| Compound | Symmetry | System | Theory | Remark | Result |
|---|---|---|---|---|---|
| chalcopyrite GaAgSe2 | #122 | Sn incorporated on the Ga sublattice, 1 in 8 | HSE06 hybrid DFT | doubtful: it includes the strain energy of another functional's geometry | substitution energy E_sub 1.74 eV |
| ZnCu6Pt5 | #71 | (001) slab, 11.4 Å film | vdW-DF3-opt2 | - | workfunction 5.47 eV |